Computed values

According to ωB97M-V//ωB97X-D3(BJ), gaseous In(OH)(Me-amd)2 (name: bis(N,N'-dimethylacetamidinato)(hydroxo)indium) has an In 5p contribution to the orbital occupied by the extra electron in the rearranged anion of 35 %, an In 5s contribution to the orbital occupied by the extra electron in the rearranged anion of 33 %, a N 2p contribution to the orbital occupied by the extra electron in the rearranged anion of 10 %, an O 2p contribution to the orbital occupied by the extra electron in the rearranged anion of 10 %, a residual weight of the rearranged anion's excess-electron orbital after projection onto the occupied free-atom shells of 5 % and a square root of the mean-square radius of the rearranged anion's excess-electron orbital of 2.1 Å.